First-principles data

orthorhombic B6Mn2Sc (space group Immm) / DFT (r2SCAN) / ω_p 2.76 eV / r.m.s. Fermi speed 3.45 ×10⁵ m/s / ρλ 23.9 ×10⁻¹⁶ Ω m² / minimum plasma frequency 2.40 eV / plasma frequency along the direction where it is highest 2.93 eV / product of resistivity and electron mean free path along the most favourable axis 19.6 ×10⁻¹⁶ Ω m²